First-principles data

crystal	space group	case	functional	result
Sc2HgB3(0001) surface	#166	slab: large	r2SCAN	adsorption energy of O by r2SCAN 1.61 eV
Dy2NH2	#164	face: (0 0 1)	r²SCAN+rVV10	share of the equilibrium shape on {0001} 29 %
Rb2CoTe3O12	#2	-	r²SCAN+U	energy to give off O2 1.14 eV per molecule; mass that the first step gives off as O2 2.7 %
Na3ScCl6	#12	no spin	r²SCAN+rVV10	volume 24 Å³/atom
HgZr4N3	P63/mmc	(10-11) surface	PBEsol	surface energy 1.9 J/m2
Nb3VO10	#44	-	r2SCAN	volume 15 Å³/atom
La17GdCu6O36	#12	-	HSE06	formation energy -2.8 eV/atom
Sr2Si3O8(102) surface	#14	-	r2SCAN	ionization potential 4.2 eV
PdTi2O6	#136	-	r2SCAN	shear modulus 98 GPa; Young's modulus 258 GPa
MgHf2ZnAl8	#119	-	r2SCAN	volume 17 Å³/atom
Lu3TaV7SiO24	P1	element: Si	r2SCAN	mean screening shift of Si 2p3/2 1.27 eV
millerite-type nickel selenide(10-10) surface	-	slab: large	r2SCAN	adsorption energy of COOH by r2SCAN -0.41 eV; adsorption energy of HCOO by r2SCAN 0.00 eV; adsorption energy of COOH less that of HCOO by r2SCAN -0.41 eV